DFT-r2SCAN predicts that YTiIr$_2$Al (space group I$\bar{4}$m2, no. 119) has a reflectance (450 nm) of 51 %, a reflectance (550 nm) of 49 %, a reflectance (633 nm) of 47 % and a reflectance (650 nm) of 47 %.
r2SCAN+rVV10 gives RaLaBr$_4$ (space group C2/c, no. 15) a reflectance (450 nm) of 13 %, a reflectance (550 nm) of 14 %, a reflectance (633 nm) of 20 % and a reflectance (650 nm) of 20 %.
DFT-r2SCAN predicts that CuAl$_2$Se$_4$ (space group I$\bar{4}$2m, no. 121) has a reflectance (450 nm) of 15 %, a reflectance (550 nm) of 11 %, a reflectance (633 nm) of 11 % and a reflectance (650 nm) of 11 %.
r2SCAN+rVV10 gives Sr$_3$Au$_2$As$_4$ (space group C2/m, no. 12) a reflectance (450 nm) of 42 %, a reflectance (550 nm) of 41 %, a reflectance (633 nm) of 44 % and a reflectance (650 nm) of 43 %.